formula	symmetry	system	functional	remark	result
Zr	P63/mmc	Fe migration by the vacancy mechanism, on Zr's site, paired with a vacancy of Zr	optB86b-vdW on r2SCAN geometries	not checked against measurements	activation energy for migration within the (001) plane 0.69 eV; upper bound on the migration barrier for three-dimensional diffusion 0.69 eV; highest saddle-point energy for solute jumps, relative to the most stable solute–vacancy pair 0.71 eV; solute–vacancy binding enthalpy at 0 K (positive when the pair is bound) 0.06 eV
HfSiO4	I41/amd	Ti migration by the interstitial mechanism, path: the lowest for long-range travel along one line, charge +4	GGA-PBEsol	depends on the cell's size; not checked against measurements	migration barrier 1.00 eV